Calculated properties

Ba3Mg2ZnCu6 [C2/m] by DFT-PBEsol -> near-Fermi-level density of states (DOS, window half-width ≈ 0.4 eV) 0.513 states/eV per atom, Γ-point frequency of the computational cell's topmost phonon branch 289.1 cm-1, enthalpy of mixing ΔH_mix from the R-3m end members BaMgCu2 and BaZnCu2 4.037 meV/atom
RuScP [P-62m] by DFT-r2SCAN -> D_calc 6.579 g/cm3, mean nearest-neighbour distance 2.525 Å, unit-cell edge length a 6.540 Å, length of lattice vector c 3.619 Å, avg. NN distance at the Sc site (15 neighbors) 2.982 Å